First-principles data

formula, case, method, remark, result
bare Mo(110), "reaction CHO2* → H* + CO2 at a full inhibitor layer of HCOOH (bound by HCOOH → CHO2* + ½ H2; 7.2 per nm²), 1.54 nm² cell", r²SCAN+rVV10, -, C–H separation at the saddle point for the bond that breaks 1.46 Å; shorter of the two scissile oxygen–molybdenum bond distances at the transition state 2.04 Å; longer of the two scissile O–Mo bond lengths in the TS geometry 3.22 Å; lower bound on the saddle-point imaginary frequency 644 cm-1; zero-point energy correction to the activation energy -0.19 eV
bare W(110), "reaction SiMe2(NMe2)2 → C6H17N2Si* + H* (by C-H scission; SiMe2(NMe2)2 = bis(dimethylamino)dimethylsilane), 1.13 nm² cell", r²SCAN+rVV10, -, C–H separation at the saddle point for the bond that breaks 1.41 Å; lower bound on the saddle-point imaginary frequency 958 cm-1; zero-point vibrational energy (ZPVE) correction to the transition-state energy vs separated reactants -0.09 eV
clean Ru(0001) surface, "reaction Ru(EtCp)2 → C14H17Ru* + H* (by C-H scission; Ru(EtCp)2 = bis(ethylcyclopentadienyl)ruthenium), 1.01 nm² supercell", r²SCAN+rVV10, crowded by its periodic images, C–H separation at the saddle point for the bond that breaks 1.51 Å; lower bound on the saddle-point imaginary frequency 857 cm-1; zero-point vibrational energy (ZPVE) correction to the transition-state energy vs separated reactants -0.41 eV
Si(110) (rest of the surface covered with H), "reaction SiH2CH3* + H* → SiH2* + CH4(g) (elimination from an adsorbed fragment; the group's CH3 leaves with the other site's H) at two bonded surface atoms (Si-SiH2CH3 and Si-H), 1.25 nm² supercell", r²SCAN+rVV10, -, saddle-point distance R(C···H) of the bond formed in the reaction 1.22 Å; saddle-point distance R(Si···C) of the bond broken in the reaction 2.19 Å; saddle-point distance R(Si···H) of the bond broken in the reaction 2.14 Å; lower limit on νi of the TS imaginary mode 369 cm-1
bare Co(0001), "reaction Ti(NMe2)4 → C8H23N4Ti* + H* (by C-H scission; Ti(NMe2)4 = tetrakis(dimethylamido)titanium), 0.84 nm² cell", r²SCAN+rVV10, crowded by its periodic images, C–H separation at the saddle point for the bond that breaks 1.54 Å; lower bound on the saddle-point imaginary frequency 991 cm-1; zero-point vibrational energy (ZPVE) correction to the transition-state energy vs separated reactants -0.09 eV
"H/GaN(0001), with the reaction site excluded from the H coverage", "reaction CH3* + H* → CH4(g) (recombinative desorption) at two neighbouring top atoms (Ga-CH3 and Ga-H), H on 3 of every 4 surface atoms, 1.05 nm² slab cell", r²SCAN+rVV10, -, TS distance between the C and H atoms that become bonded 1.35 Å; transition-state interatomic distance of the Ga–C bond broken in the reaction 2.19 Å; transition-state interatomic distance of the Ga–H bond broken in the reaction 1.97 Å; minimum possible magnitude of the imaginary frequency at the saddle point 1059 cm-1
bare (001) face of TiSi2 in the C54 structure (Strukturbericht notation), "reaction Ru(EtCp)(NC4H4) → C11H12NRu* + H* (by C-H scission; Ru(EtCp)(NC4H4) = (ethylcyclopentadienyl)(pyrrolyl)ruthenium), 1.57 nm² supercell", r²SCAN+rVV10, the slab has a lower form, C–H separation at the saddle point for the bond that breaks 1.62 Å; lower bound on the saddle-point imaginary frequency 1146 cm-1; zero-point vibrational energy (ZPVE) correction to the transition-state energy vs separated reactants -0.18 eV
clean Cu(111) surface, "reaction BuPO3H2 → C4H10O3P* + H* (by C-H scission; BuPO3H2 = butylphosphonic acid), 1.48 nm² supercell", r²SCAN+rVV10, -, C–H separation at the saddle point for the bond that breaks 1.69 Å; lower bound on the saddle-point imaginary frequency 973 cm-1
H-covered In0.5Ga0.5P(001)-2×2, "reaction Zn(CH3)2(g) + H* → ZnCH3* + CH4(g) (exchange with a surface group; the molecule's C atom bonds to the surface group's H atom, and the rest of the molecule stays on the surface) at a surface P atom, one H on each dimer, 1.28 nm² cell", r²SCAN+rVV10, one random arrangement of the alloy, TS distance between the C and H atoms that become bonded 1.53 Å; transition-state interatomic distance of the Zn–C bond broken in the reaction 2.08 Å; transition-state interatomic distance of the P–H bond broken in the reaction 1.72 Å; minimum possible magnitude of the imaginary frequency at the saddle point 1103 cm-1